Within DFT (r2SCAN), Lu2Mo2C3 (C2/m) is found to have a length of lattice vector a of 11.22 angstrom, a lattice constant b of 3.335 angstrom, a unit-cell edge length c of 5.586 angstrom, a density of 9.717 g/cc, a mean NN distance of 2.141 angstrom and a ∠(a, c) of the conventional cell of 109.2 deg.
Within DFT-PBEsol, ordered In0.4Al0.6P (R3m) (-1% biaxial strain parallel to (0001)) is found to have a strain along the (0001) plane normal of 0.585 %.